Simulation summary

r2SCAN+U predicts that CdCrGaO4 (No. 74) has a magnetic moment per atom of 0.0 μB per atom. DFT (r2SCAN) predicts that AlFe2GaIr2Ti2 (No. 115) has a band-gap shift per unit pressure of 2.4 meV/GPa, a calculated hydrostatic deformation potential of the gap (dE_g/dlnV) of -0.55 eV, a calculated aV (lowest direct gap) of -0.53 eV and an inverse volume compressibility of 232 GPa. hybrid DFT (HSE06) predicts that K2BeSi4O10 (P21/c) has a calculated minimum vertical gap between the valence and conduction bands of 6.59 eV and a calculated SOC-corrected band gap of 6.57 eV. DFT (r2SCAN) gives Hf2NZr (No. 52) an unscreened intraband plasma energy of 1.51 eV, a minimum unscreened plasma energy over polarizations of 1.17 eV, a lowest plasmon frequency of 16.75 eV, a solar-weighted absorptance of an optically thick sample of 47 %, a fraction of daylight transmitted by a 10-nm-thick film of 27 % and a spectral extent of optical hyperbolicity of 0.00 eV. DFT (r2SCAN) gives CoFe2Ga (No. 123) a shear modulus of 73.9 GPa, a Young modulus of 192 GPa, a Poisson's ratio σ of 0.30, a ρ of 8.30 g cm⁻³, an inverse volume compressibility of 158 GPa and a universal elastic anisotropy (AU) of 2.2. r2SCAN+rVV10 gives OsO2F3 (Pc) a shear modulus of 15.0 GPa, a Young modulus of 36.9 GPa, a Poisson's ratio σ of 0.23, a ρ of 6.03 g cm⁻³, an inverse volume compressibility of 22.5 GPa and a universal elastic anisotropy (AU) of 0.58. DFT (r2SCAN) gives Cs2Li14Pb3O14 (Immm) an average QTAIM charge of Cs of 0.80 e, an average QTAIM charge of Li of 0.88 e, an average QTAIM charge of Pb of 2.02 e and an average QTAIM charge of O of -1.43 e. hybrid DFT (HSE06) gives Br6CdCeK (No. 163) a magnitude of the largest Ce magnetic moment within atomic spheres of 0.99 μB. r2SCAN+rVV10 predicts that KCaPuBr6 (P-31c) has a minimum Ca–Br interatomic distance of 2.88 Å, a minimum Pu–Br interatomic distance of 2.88 Å and a minimum K–Br interatomic distance of 3.24 Å. DFT (r2SCAN) predicts that the 193Ir Mössbauer parameters of CeInIr (No. 189) has a mean IS (vs. metallic Ir) of 1.33 mm/s. DFT (r2SCAN) predicts that Al3LaPd (No. 62) has a g(EF) of 0.37 per eV per atom. r2SCAN+U gives F12KTl2V3 (No. 166) an electron eff. mass (ab plane) of 5.5 m_0 and an electron effective mass along c of 35 m_0. r2SCAN+rVV10 shifted to the HSE06 gap gives GeI6Sr2 (No. 166) a n⊥c (λ = 589 nm) of 2.35 and a refractive index nc at 589 nm of 2.21. DFT (r2SCAN) predicts that PPt2Zr6 (No. 189) has a formation energy of -0.9 eV/atom. DFT (r2SCAN) gives Bi2Li3Sm (No. 164) a L* value of 70, a CIELAB red-green coordinate a* of 5, a CIELAB b* of -2 and a C*ab of 6. DFT (r2SCAN) gives Ta2RuB2 (P4/mnc) an imaginary dielectric function ε2 (interband only) at 0.5 eV of 64, an imaginary dielectric function ε2 (interband only) at 0.75 eV of 49, an imaginary dielectric function ε2 (interband only) at 1 eV of 41, an imaginary dielectric function ε2 (interband only) at 1.25 eV of 31, an imaginary dielectric function ε2 (interband only) at 1.5 eV of 23 and an imaginary dielectric function ε2 (interband only) at 2 eV of 21.